| formula | space group | system | theory | remark | formation energy [eV] |
|---|---|---|---|---|---|
| Li₂AgCl₃ | Immm | neutral native Cl interstitial, 30-atom simulation cell, with respect to the elemental phases | GGA-PBE | doubtful: it includes the strain energy of another functional's geometry | 1.6 |
| Al₂SiO₅ | Pnnm | neutral Al vacancy (6-fold site), 32-atom simulation cell, with respect to the elemental phases | GGA-PBE | - | 11.9 |
| Ge3Si3N8 | Pm | neutral Si vacancy (site 3 of 3), 28-atom cell, from the pure elements | GGA-PBEsol | doubtful: the cell, or its vacuum, may be too small for this result | 11.0 |
| SnGeO₄ | Pmn2₁ | neutral Sn antisite on the Ge site, 24-atom simulation cell, with respect to the elemental phases | GGA-PBEsol | - | 0.1 |
| GaAlAs₂ | P2/m | neutral Ga vacancy, 32-atom simulation cell, with respect to the elemental phases | SevenNet-0 (machine-learned potential) | - | 1.3 |
| NiMoP2 | P63/mmc | neutral Mo-on-P antisite, 32-atom cell, from the pure elements | PET-MAD-S 1.6 (machine-learned potential) | - | 3.3 |
| InAl4P3As2 | Cm | neutral Al interstitial, 30-atom cell, from the pure elements | GGA-PBE | - | 2.9 |
| matlockite (PbFCl) | P4/nmm | neutral Pb vacancy, 24-atom cell, from the pure elements | SevenNet-l3i5 (machine-learned potential) | - | 5.2 |